First-principles data

Q: What does B3LYP give for As4Te5 (P21/m) (P = 1.5 GPa)?
A: The theoretical E_gap is 1.51 eV.

Q: What does HISS give for Ti3Pt2Si4 (P3m1)?
A: The theoretical E_gap is 0.00 eV.

Task: estimate the rVV10 result for Pb3Cl2Br4 (P-3m1).
Answer: theoretical E_gap 2.41 eV

Q: What does BEEF-vdW give for Cu3CoNi4O8 (R-3m) (cell parameters taken from Pd4CoCu3O8)?
A: The theoretical E_gap is 0.00 eV.

Task: estimate the GW (G0W0 from PBEsol) result for As2OS2 (C2/m).
Answer: theoretical E_gap 2.03 eV

Task: estimate the HLE17 result for Pb4HgSe2Te3 (I4mm).
Answer: theoretical E_gap 0.00 eV

Task: estimate the MS2 result for Cu2PtY3Mg3 (P-62m) (P = 8 GPa).
Answer: theoretical E_gap 0.00 eV

Task: estimate the hybrid DFT (HSE06) result for MnBaS2O8 (R-3).
Answer: theoretical E_gap 6.31 eV